Calculated properties

With HSE06 hybrid DFT, we obtain for a Si vacancy near the interface of nitrided SiO₂ on the polar faces of 4H-SiC (0.6 Å into the 4H-SiC from interface 1, the Si face, (0001), of 4H-SiC against nitrided SiO2, at a site bonded to 3 C + 1 N) (remark: one site in one model; shallow levels aren't counted; the defect moves or rebonds away from this site) a stable charge state at the VBM of 4H-SiC of 2 e and an equilibrium charge state at EF = EC in 4H-SiC of -3 e.